DFT results

At the vdW-DF-cx level, antifluorite K2PdCl6 shows a theoretical band gap of 1.1 eV. According to r²SCAN, LiLa2Rh2 (space group Immm) has a volume of 22 Å³/atom. At the r²SCAN level, GeSiO4 (space group No. 109) shows an electronic permittivity by r2SCAN of 3.60. According to HSE06 configuration-coordinate curves (equal parabolas), with PBE+U band edges corrected to HSE06, the Na–O complex in Al18Ga18N36 has a barrier to hole capture of 0.521 eV. According to our DFT code (PBEsol), HfO2: polar orthorhombic HfO2 with 1 N, 1 Ti and 1 H added, and 1 Hf and 2 O removed, in charge state +2, structure 9a14b0 has an energy from the start of -0.47 eV. According to rev-vdW-DF2, Nb2CCl2 (space group R-3m) has a net moment of 0.0 μB/atom. At the r²SCAN level, Sc3PbO (space group No. 221) shows an energy of formation of -1.5 eV/atom. At the DFT code (LDA, rigid bands) level, Br|Si3|H at −2% strain with 25×10¹² holes per cm² shows a Stark shift of the gap of 28 meV and a capacitance-equivalent thickness of 1.45 nm. At the r²SCAN+rVV10 level, SrBNCl2 (space group R3m) (no spin) shows a density of 2.79 g/cm³ and a cohesive energy of 5.41 eV/atom. According to r²SCAN+rVV10, Zr4Te3 (10-1) (space group No. 12) has a surface energy of 0.6 J/m2. According to r²SCAN, Ca2H2S3 (space group No. 166) has a net moment of 0.0 μB/atom. At the r²SCAN level, Tb2ThAl6 (space group No. 141) shows an energy of formation of -0.5 eV/atom. At the r²SCAN level, LaPd (space group No. 141) shows a density of 7.91 g/cm³, an energy above competing phases of 20 meV/atom, a cohesive energy of 4.84 eV/atom and a states at Fermi level of 0.78 per eV per atom. At the GGA-PBEsol level, Zr4As3Te2 (space group No. 164) shows a net moment of 0.0 μB/atom. According to r²SCAN+rVV10, K3Au5In (101) (space group No. 74) has a work function of 2.7 eV. At the VASP (PBE) level, a 0.7 µm layer of doped (1 × 10¹⁵/cm³) AlSb (remark: an upper limit) shows a log10 of the tunnelling current at breakdown of -20 A/cm². At the VASP (PBEsol with hybrid band edges) level, SnO:Na (N_Na = 10^19.63 cm⁻³, T_growth = 200 °C, anion share = 1) shows a log10 of the holes per cm³ of 19.51 and a log10 of the compensating charge per cm³ of 13.43. According to HSE06 defect energies in mass-action equilibrium, magnesium-doped CuScO2 with a dopant concentration of 10^19.9 cm⁻³, annealed at 775 °C after growth at 1100 °C, an anion share of 1, a copper share of 1 and a hydrogen partial pressure of 10^−2 bar (remark: hydrogen from H2 or its compound with the anion, whichever gives it the lower chemical potential) has a supersaturation of -0.144 eV. At the r²SCAN level, Sr6YSc(BO3)6 (space group No. 148) shows a net moment of 0.0 μB/atom. At the the study of a defect in HSE06 (on r²SCAN+rVV10's structures) level, Ca-site La in orthorhombic CsCaI3 (space group No. 62) shows a donor level below the conduction-band bottom, by HSE06 of 1.36 eV, a defect's acceptor level by HSE06, above the valence-band top of 4.74 eV and a defect's deepest level by HSE06, from the nearer band edge of 1.36 eV. According to r²SCAN, Hf8Ni9Sn8 (space group P-4m2) has a volume of 18 Å³/atom. At the r²SCAN level, NaSbF4 (space group No. 35) shows a theoretical band gap of 3.7 eV. According to r²SCAN, Si: the Si(001) surface with 2 Sn and 1 H added, structure b57126 has an energy from the start of -0.68 eV. At the HSE level, anti-Ruddlesden–Popper Ca4Bi2O shows a theoretical least direct gap of 1.74 eV. According to GGA-PBEsol, CaHPO4 (space group No. 9) has a net moment of 0.0 μB/atom. According to r²SCAN, LuMg2 (space group No. 139) has a density of 5.03 g/cm³, an energy above competing phases of 25 meV/atom, a cohesive energy of 2.61 eV/atom and a states at Fermi level of 0.61 per eV per atom. At the r²SCAN level, Pt15Ag4Ge5 (space group No. 2) shows a volume of 16 Å³/atom. According to r²SCAN+rVV10, the (0001) surface of PbMg2I6 (space group P-31m) has an ionization energy of 6.4 eV. According to GGA-PBEsol, Pb3ZnGe5O14 (space group No. 150) has a density of 6.84 g/cm³. According to GGA-PBE, B1 LaS has a density of 5.58 g/cm³, a cohesive energy of 5.82 eV/atom and a states at Fermi level of 0.63 per eV per atom. Experimentally, it has a density of 5.61 g/cm³ (x-ray) and a cohesive energy of 281.16 kcal/mol. According to HSE, Y3CNF2 (space group No. 160) has a theoretical least direct gap of 1.40 eV and a density of 5.32 g/cm³. According to r²SCAN, CaAuPb (021) (space group No. 59) has a surface energy of 0.6 J/m2.